Formula	Space group	Theory	Result
LiSr₃As₂H	Pnma	r²SCAN	square root of the per-axis mean-square displacement (MSD) of Li at 0 K 0.088 Å; square root of the per-axis mean-square displacement (MSD) of Sr at 0 K 0.045 Å; square root of the per-axis mean-square displacement (MSD) of As at 0 K 0.045 Å; square root of the per-axis mean-square displacement (MSD) of H at 0 K 0.145 Å
SrGaGeH	P3m1	r²SCAN	square root of the per-axis mean-square displacement (MSD) of Sr at 0 K 0.044 Å; square root of the per-axis mean-square displacement (MSD) of Ga at 0 K 0.043 Å; square root of the per-axis mean-square displacement (MSD) of Ge at 0 K 0.043 Å; square root of the per-axis mean-square displacement (MSD) of H at 0 K 0.135 Å
V₃Co₂₀B₆	Fm3̄m	r²SCAN	square root of the per-axis mean-square displacement (MSD) of V at 0 K 0.043 Å; square root of the per-axis mean-square displacement (MSD) of Co at 0 K 0.037 Å; square root of the per-axis mean-square displacement (MSD) of B at 0 K 0.057 Å
CeNi₂As₂	P4/nmm	r²SCAN	square root of the per-axis mean-square displacement (MSD) of Ce at 0 K 0.035 Å; square root of the per-axis mean-square displacement (MSD) of Ni at 0 K 0.048 Å; square root of the per-axis mean-square displacement (MSD) of As at 0 K 0.039 Å
AlCrO₃	R3̄	r2SCAN+U	square root of the per-axis mean-square displacement (MSD) of Al at 0 K 0.041 Å; square root of the per-axis mean-square displacement (MSD) of Cr at 0 K 0.034 Å; square root of the per-axis mean-square displacement (MSD) of O at 0 K 0.048 Å
CdZnSn2As4	I-4	r2SCAN+rVV10	square root of the per-axis mean-square displacement (MSD) of Cd at 0 K 0.045 Å; square root of the per-axis mean-square displacement (MSD) of Zn at 0 K 0.050 Å; square root of the per-axis mean-square displacement (MSD) of Sn at 0 K 0.039 Å; square root of the per-axis mean-square displacement (MSD) of As at 0 K 0.043 Å
CaRhF6	R-3	r²SCAN	square root of the per-axis mean-square displacement (MSD) of Ca at 0 K 0.055 Å; square root of the per-axis mean-square displacement (MSD) of Rh at 0 K 0.039 Å; square root of the per-axis mean-square displacement (MSD) of F at 0 K 0.072 Å
Ga4SnO7	Pmn21	r²SCAN	square root of the per-axis mean-square displacement (MSD) of Ga at 0 K 0.040 Å; square root of the per-axis mean-square displacement (MSD) of Sn at 0 K 0.040 Å; square root of the per-axis mean-square displacement (MSD) of O at 0 K 0.061 Å
Na₂Zn(OH)₄	P2₁/c	r²SCAN	square root of the per-axis mean-square displacement (MSD) of Na at 0 K 0.068 Å; square root of the per-axis mean-square displacement (MSD) of Zn at 0 K 0.048 Å; square root of the per-axis mean-square displacement (MSD) of O at 0 K 0.070 Å; square root of the per-axis mean-square displacement (MSD) of H at 0 K 0.141 Å
Co2FeSi	Fm-3m	r²SCAN	square root of the per-axis mean-square displacement (MSD) of Co at 0 K 0.037 Å; square root of the per-axis mean-square displacement (MSD) of Fe at 0 K 0.037 Å; square root of the per-axis mean-square displacement (MSD) of Si at 0 K 0.045 Å
Na₃Co(CO₃)₂Cl	Fd3̄	r2SCAN+U	square root of the per-axis mean-square displacement (MSD) of Na at 0 K 0.067 Å; square root of the per-axis mean-square displacement (MSD) of Co at 0 K 0.043 Å; square root of the per-axis mean-square displacement (MSD) of C at 0 K 0.051 Å; square root of the per-axis mean-square displacement (MSD) of O at 0 K 0.062 Å; square root of the per-axis mean-square displacement (MSD) of Cl at 0 K 0.066 Å
BaPd₅	P6/mmm	r²SCAN	square root of the per-axis mean-square displacement (MSD) of Ba at 0 K 0.040 Å; square root of the per-axis mean-square displacement (MSD) of Pd at 0 K 0.040 Å
CrB-type CaSi	Cmcm	r²SCAN	square root of the per-axis mean-square displacement (MSD) of Ca at 0 K 0.051 Å; square root of the per-axis mean-square displacement (MSD) of Si at 0 K 0.053 Å
Rb2TiBr6	Fm-3m	r2SCAN+rVV10	square root of the per-axis mean-square displacement (MSD) of Rb at 0 K 0.061 Å; square root of the per-axis mean-square displacement (MSD) of Ti at 0 K 0.051 Å; square root of the per-axis mean-square displacement (MSD) of Br at 0 K 0.055 Å
Na₂ZnS₂	Ibam	r²SCAN	square root of the per-axis mean-square displacement (MSD) of Na at 0 K 0.077 Å; square root of the per-axis mean-square displacement (MSD) of Zn at 0 K 0.049 Å; square root of the per-axis mean-square displacement (MSD) of S at 0 K 0.058 Å
Al₂SeS₂	I4₁md	r2SCAN+rVV10	square root of the per-axis mean-square displacement (MSD) of Al at 0 K 0.054 Å; square root of the per-axis mean-square displacement (MSD) of Se at 0 K 0.052 Å; square root of the per-axis mean-square displacement (MSD) of S at 0 K 0.052 Å
BiIn2S4	P4/nnc	r2SCAN+rVV10	square root of the per-axis mean-square displacement (MSD) of Bi at 0 K 0.038 Å; square root of the per-axis mean-square displacement (MSD) of In at 0 K 0.045 Å; square root of the per-axis mean-square displacement (MSD) of S at 0 K 0.056 Å
Sr2Fe2O5	Ima2	r2SCAN+U	square root of the per-axis mean-square displacement (MSD) of Sr at 0 K 0.040 Å; square root of the per-axis mean-square displacement (MSD) of Fe at 0 K 0.041 Å; square root of the per-axis mean-square displacement (MSD) of O at 0 K 0.059 Å
InAlS₂	C2/m	r2SCAN+rVV10	square root of the per-axis mean-square displacement (MSD) of In at 0 K 0.049 Å; square root of the per-axis mean-square displacement (MSD) of Al at 0 K 0.053 Å; square root of the per-axis mean-square displacement (MSD) of S at 0 K 0.055 Å
La₃AgSiS₇	P6₃	r²SCAN	square root of the per-axis mean-square displacement (MSD) of Ag at 0 K 0.043 Å; square root of the per-axis mean-square displacement (MSD) of La at 0 K 0.037 Å; square root of the per-axis mean-square displacement (MSD) of Si at 0 K 0.048 Å; square root of the per-axis mean-square displacement (MSD) of S at 0 K 0.052 Å
LiSiBO₄	I4̄	r²SCAN	square root of the per-axis mean-square displacement (MSD) of Li at 0 K 0.086 Å; square root of the per-axis mean-square displacement (MSD) of Si at 0 K 0.039 Å; square root of the per-axis mean-square displacement (MSD) of B at 0 K 0.050 Å; square root of the per-axis mean-square displacement (MSD) of O at 0 K 0.052 Å
Cu₂Mn₃O₈	C2/m	r2SCAN+U	square root of the per-axis mean-square displacement (MSD) of Cu at 0 K 0.040 Å; square root of the per-axis mean-square displacement (MSD) of Mn at 0 K 0.035 Å; square root of the per-axis mean-square displacement (MSD) of O at 0 K 0.051 Å
alpha-Pt₂Si	-	r²SCAN	square root of the per-axis mean-square displacement (MSD) of Pt at 0 K 0.029 Å; square root of the per-axis mean-square displacement (MSD) of Si at 0 K 0.046 Å
RbNa₇Co₂O₆	C2/m	r2SCAN+U	square root of the per-axis mean-square displacement (MSD) of Rb at 0 K 0.060 Å; square root of the per-axis mean-square displacement (MSD) of Na at 0 K 0.066 Å; square root of the per-axis mean-square displacement (MSD) of Co at 0 K 0.046 Å; square root of the per-axis mean-square displacement (MSD) of O at 0 K 0.065 Å
Ag₃AuS₂	I4₁32	r²SCAN	square root of the per-axis mean-square displacement (MSD) of Ag at 0 K 0.052 Å; square root of the per-axis mean-square displacement (MSD) of Au at 0 K 0.042 Å; square root of the per-axis mean-square displacement (MSD) of S at 0 K 0.058 Å
LaPtSbO6	P312	r²SCAN	square root of the per-axis mean-square displacement (MSD) of La at 0 K 0.034 Å; square root of the per-axis mean-square displacement (MSD) of Pt at 0 K 0.026 Å; square root of the per-axis mean-square displacement (MSD) of Sb at 0 K 0.030 Å; square root of the per-axis mean-square displacement (MSD) of O at 0 K 0.055 Å
Hf₂N₂Se	P6₃/mmc	r²SCAN	square root of the per-axis mean-square displacement (MSD) of Hf at 0 K 0.027 Å; square root of the per-axis mean-square displacement (MSD) of N at 0 K 0.050 Å; square root of the per-axis mean-square displacement (MSD) of Se at 0 K 0.037 Å
TiTaVO₆	P4₂nm	r2SCAN+U	square root of the per-axis mean-square displacement (MSD) of Ti at 0 K 0.042 Å; square root of the per-axis mean-square displacement (MSD) of Ta at 0 K 0.030 Å; square root of the per-axis mean-square displacement (MSD) of V at 0 K 0.037 Å; square root of the per-axis mean-square displacement (MSD) of O at 0 K 0.055 Å
Sr₇CaRh₂O₁₂	R32	r²SCAN	square root of the per-axis mean-square displacement (MSD) of Sr at 0 K 0.039 Å; square root of the per-axis mean-square displacement (MSD) of Ca at 0 K 0.045 Å; square root of the per-axis mean-square displacement (MSD) of Rh at 0 K 0.030 Å; square root of the per-axis mean-square displacement (MSD) of O at 0 K 0.058 Å
Rb₂Pd₃S₄	Fmmm	r²SCAN	square root of the per-axis mean-square displacement (MSD) of Rb at 0 K 0.059 Å; square root of the per-axis mean-square displacement (MSD) of Pd at 0 K 0.041 Å; square root of the per-axis mean-square displacement (MSD) of S at 0 K 0.055 Å
full-Heusler Ni₂HfSn	Fm3̄m	r²SCAN	square root of the per-axis mean-square displacement (MSD) of Ni at 0 K 0.052 Å; square root of the per-axis mean-square displacement (MSD) of Hf at 0 K 0.030 Å; square root of the per-axis mean-square displacement (MSD) of Sn at 0 K 0.034 Å
cubic Y2O3	Ia-3	r²SCAN	square root of the per-axis mean-square displacement (MSD) of Y at 0 K 0.034 Å; square root of the per-axis mean-square displacement (MSD) of O at 0 K 0.054 Å